Simulation summary

Q: What does r2SCAN+rVV10 give for CaCl2 (P42/mnm, tetragonal)?
A: The quadrupole coupling size (Cl) is 8.86 MHz and the highest NQR line (Cl) is 4.55 MHz.

Task: estimate the r2SCAN+U+rVV10 result for Cs2Ag2MnCl6 (C2/m, monoclinic).
Answer: electron mass (along b) 0.37 m_e, electron mass (along a) 0.43 m_e and electron mass (normal to the ab plane) 0.51 m_e